SiO2 on Si0.75Ge0.25(001) pseudomorphic to Si, Si dangling bond (backed by two Si and one Ge, a model of the Pb1 centre) near the interface, 1.0 Å into the Si0.75Ge0.25 from interface 1, total charge 0, reaction: Si-H + H′2 → Si-H′ + HH′ by r²SCAN+rVV10 + transition-state theory with a kT/h prefactor (remark: one path at one site in one model; the same calculation in HSE06 missed its lab check) => log10 of the zero-point-corrected forward rate per second (at 125 °C) -18.7, log10 of the zero-point-corrected forward rate per second (at 400 °C) -5.6, log10 of the zero-point-corrected reverse rate per second (at 125 °C) -21.0, log10 of the zero-point-corrected reverse rate per second (at 400 °C) -6.9
5-layer stack of WS2 in AbA BcB CbC AcA CbC stacking, anion positions in capital letters, lowest atomic plane first by HSE06-D3(BJ) on r²SCAN+rVV10 geometries (remark: not checked against measurements) => electrostatic potential step (vacuum above minus below) -47.4 mV, out-of-plane 2D polarization (positive upward) -0.420 pC/m
amorphous InGaZnO_x (In/Ga/Zn molar ratio 1/1/2), Zn atom (bonded to 4 O at 1.90 to 2.04 Å), non-defective cell, melt-quench realization 2 by HSE06 on r²SCAN geometries (remark: such values missed their lab check; a learned potential made the glass; the sign means little, as η is near 1) => quadrupole coupling C_Q of ⁶⁷Zn -18.2 MHz
amorphous Al2O3 with 7.2×10¹⁴ OH/cm², reaction [C6H6N]* + Mo(PhEt)2 → [C6H6N]Mo(PhEt)* + PhEt (Mo(PhEt)2 = bis(ethylbenzene)molybdenum) at a full inhibitor layer of aniline (bound by aniline + OH* → C6H6N* + H2O; 4.5 per nm²), 1.11 nm² supercell by HSE06-D3(BJ)//r²SCAN+rVV10 (remark: not checked against measurements; crowded by its periodic images; from a constrained structure, not a true saddle; one patch of a glass that a learned potential made; the slab has a lower form) => activation barrier (from the adsorbed state) 4.53 eV
trisilylamine adsorbed on Si(111), with one CH3 on each top Si atom, 0.87 intact molecules per nm² by r²SCAN+rVV10 (remark: not checked against measurements) => adsorption energy (negative if bound) -0.38 eV
carbon (C) (Fd-3m, cubic), uniaxial strain ε_zz, z ⊥ (110), ε_xx = ε_yy = ε_xy = 0 by HSE06 on r²SCAN geometries (remark: not checked against measurements; in r2SCAN an instability sets in before the peak) => ideal strength in uniaxial strain (estimated at r2SCAN's peak strain) 131.0 GPa
Ru (Fm-3m), interstitial N at the intrinsic stacking fault on (111) by r²SCAN (VASP) => Bader charge of N (on the lowest site in the fault) -1.0 e, shortest N-Ru distance (on the lowest site in the fault) 1.955 Å, Bader charge of N (far from the fault) -1.0 e, shortest N-Ru distance (far from the fault) 2.022 Å, relaxation volume (far from the fault) 7.4 Å³
ligand-exchange pathway from Rh(CH2CHCH2)(CO)2 + BH3 to RhH(CO)2 + BH2CH2CHCH2 in the gas phase by ωB97X-D3(BJ) => Rh-H distance (new bond in the first product) 1.52 Å, Rh-H Mayer bond order (new bond in the first product) 0.92, Hirshfeld charge on the Rh in the first product 0.08 e, B-C distance (new bond in the second product) 1.57 Å, B-C Mayer bond order (new bond in the second product) 1.07, Hirshfeld charge on the B in the second product 0.10 e
a-In-Ga-O (cation ratio In:Ga = 1:2), Ga atom (bonded to 4 O; 3.30 Å from the defect) (the higher in coupling of 2 such) at an O vacancy (charge +2; the missing O was bonded to 4 Ga; nearest metals Ga at 2.1 Å, Ga at 2.1 Å, Ga at 2.1 Å, Ga at 2.2 Å and Ga at 3.3 Å) by HSE06 on r²SCAN geometries (remark: such values missed their lab check; a learned potential made the glass; the sign means little, as η is near 1) => quadrupole coupling C_Q of ⁷¹Ga 8.4 MHz
F⁻ attack on a SiF3-OSi(OSiH3)3 cluster representing SiO2 with Si–O bond rupture in aqueous medium, 3 extra explicit H2O, [etchant] = 1 M, associative pathway by LC-ωPBE-D3(BJ)/SMD//B3LYP-D4 (remark: this method missed its lab check; no saddle was found, so a constrained structure stands in for it) => Gibbs energy of the first transition state relative to the separated reactants (Si-F forms, 25 °C) 34.3 kJ/mol
the gas-phase ion-pair formation e⁻ + ZrCl3(OMe) → ZrCl3⁻ + OCH3⁺ (rearranged) + e⁻ by ωB97M-V//ωB97X-D3(BJ) (remark: not checked against measurements; a ground state's spin is unsure) => thermochemical threshold energy at 0 K 10.69 eV
Mo_Ni in NiSi2(111) (Si-terminated, site depth 0.7 Å) by BEEF-vdW on rescaled rev-vdW-DF2 geometries (remark: the same calculation in rev-vdW-DF2 missed its lab check on pure metals) => substitution energy (Mo taken from solid Mo, Ni returned to ferromagnetic solid Ni) 1.46 eV, segregation energy (from the like site 3.8 Å deep, negative if this site is favored) -0.32 eV
Cl(ads) on the (Ni,Si)-terminated (111) face of NiSi, axes b < a < c, 1.3 Cl atoms/nm², most stable site by rev-vdW-DF2 (remark: this method missed its lab check on pure metals) => adsorption energy (Cl taken from gaseous HCl minus ½ H2, negative if exothermic) -1.58 eV
solid Mg(C5H5)2, molecular crystal, space group P21/c, 2 formula units per primitive cell, hypothetical packing copied from the Fe analogue by rev-vdW-DF2 (remark: this method missed its lab check on differences between like compounds) => change in zero-point energy on sublimation -3.6 kJ/mol
amorphous InGaZnO_x (In/Ga/Zn molar ratio 1/3/2), O atom (bonded to 2 Ga and 1 Zn at 1.82 to 2.00 Å) (the lower in coupling of 2 such), non-defective cell, melt-quench realization 1 by r²SCAN with semicore states (remark: such values missed their lab check; a learned potential made the glass) => quadrupole coupling C_Q of ¹⁷O 4.37 MHz
a C dangling bond (backed by three Si) near the interface of SiO2 on the polar faces of 4H-SiC, 0.8 Å into the 4H-SiC from interface 2, the C face, (000-1), of 4H-SiC against SiO2, total charge -1, reaction: C-H + H in a bond of the channel → bare C + H2 by DFT (r2SCAN) (remark: one path at one site in one model; the same calculation in HSE06 missed its lab check) => energy of the initial state relative to the neutral dangling bond alone, H2 in the gas and an electron at the conduction edge of 4H-SiC -0.71 eV, energy of the transition state relative to the neutral dangling bond alone, H2 in the gas and an electron at the conduction edge of 4H-SiC 0.32 eV, energy of the final state relative to the neutral dangling bond alone, H2 in the gas and an electron at the conduction edge of 4H-SiC -0.54 eV